First-principles data

## Pt2CaSi (Cmcm, orthorhombic)
r2SCAN meta-GGA results
net spin moment: 0.00 Bohr magnetons per atom

## Ru3TiO6 (P-1, triclinic)
r2SCAN+U results
net spin moment: 0.00 Bohr magnetons per atom

## Be2Ca4As2S3 (P-3m1, trigonal)
r2SCAN+rVV10 results
net spin moment: 0.00 Bohr magnetons per atom

## ZrRhTe4 (Pmn21, orthorhombic)
r2SCAN+rVV10 results
net spin moment: 0.00 Bohr magnetons per atom

## GaCu2Ge (P-3m1, trigonal)
r2SCAN meta-GGA results
net spin moment: 0.00 Bohr magnetons per atom

## Pd4H3 (Pm-3m, cubic)
r2SCAN meta-GGA results
net spin moment: 0.00 Bohr magnetons per atom

## NaFeCr4S8 (Cm)
r2SCAN meta-GGA results
net spin moment: 0.50 Bohr magnetons per atom

## Tl2NiGeO5 (P21)
r2SCAN+U results
net spin moment: 0.00 Bohr magnetons per atom

## BaScF (C2/c)
r2SCAN meta-GGA results
remark: the magnetic order is undecided
net spin moment: 0.28 Bohr magnetons per atom

## NiZn2O3 (P-3m1, trigonal)
r2SCAN+U results
net spin moment: 0.00 Bohr magnetons per atom

## Fe2P3O10Cl (Pc, monoclinic)
r2SCAN meta-GGA results
net spin moment: 0.00 Bohr magnetons per atom

## MoFeCsO5 (Pnna, orthorhombic)
r2SCAN meta-GGA results
net spin moment: 0.00 Bohr magnetons per atom

## AsSeS (C2/m, monoclinic)
optB86b-vdW results
net spin moment: 0.00 Bohr magnetons per atom

## Mo2Hf4La (Cmmm, orthorhombic)
r2SCAN meta-GGA results
net spin moment: 0.00 Bohr magnetons per atom

## Gd3O4 (C2/m)
r2SCAN meta-GGA results
net spin moment: 0.00 Bohr magnetons per atom

## InCoBaO4 (P1, triclinic)
r2SCAN+U results
net spin moment: 0.00 Bohr magnetons per atom

## Li3Cd4VS8 (P-4)
r2SCAN meta-GGA results
net spin moment: 0.00 Bohr magnetons per atom

## RaCdO2 (I4/mcm)
r2SCAN meta-GGA results
net spin moment: 0.00 Bohr magnetons per atom

## RuZrF8 (P-1, triclinic)
r2SCAN+rVV10 results
remark: the magnetic order is undecided
net spin moment: 0.20 Bohr magnetons per atom

## ScAg2SbO5 (P3, trigonal)
r2SCAN+rVV10 results
net spin moment: 0.00 Bohr magnetons per atom

## Co2Al2S5 (C2)
r2SCAN+rVV10 results
remark: the magnetic order is undecided
net spin moment: 0.33 Bohr magnetons per atom

## AlCu3P2 (P3m1, trigonal)
r2SCAN+rVV10 results
net spin moment: 0.00 Bohr magnetons per atom

## TcMoBa3O7 (Cmcm, orthorhombic)
r2SCAN meta-GGA results
remark: the magnetic order is undecided
net spin moment: 0.08 Bohr magnetons per atom

## ZrPdCoO6 (P312, trigonal)
r2SCAN+U results
net spin moment: 0.00 Bohr magnetons per atom